At the r2SCAN level, AlSr2NbO6 (P4/mmm) (P4/mmm order with 67% unlike pairs) shows a total energy with respect to the P4/mmm configuration with 33% unlike-atom pairs of -14.54 meV atom⁻¹. According to BEEF-vdW, tetragonal FeCoAl2 (I4_1/amd, tetragonal) (remark: doubtful: it includes the strain energy of another functional's geometry) has a total energy with respect to the P4/mmm configuration with 33% unlike-atom pairs of -2.419 meV atom⁻¹. At the RPA@r2SCAN level, tetragonal Zr2MnCu (P4/mmm, tetragonal) (P4/mmm order with 67% unlike pairs) shows a total energy with respect to the P4/mmm configuration with 33% unlike-atom pairs of 33.61 meV atom⁻¹. At the MACE-MPA-0 (machine-learned potential) level, tetragonal TiVNi2Si4 (P4/mmm, tetragonal) (P4/mmm order with 67% unlike pairs) shows a total energy with respect to the P4/mmm configuration with 33% unlike-atom pairs of -20.21 meV atom⁻¹. According to RPA@r2SCAN, Zr2MnRh (P4/mmm) (P4/mmm order with 67% unlike pairs) has a total energy with respect to the P4/mmm configuration with 33% unlike-atom pairs of 49.00 meV atom⁻¹.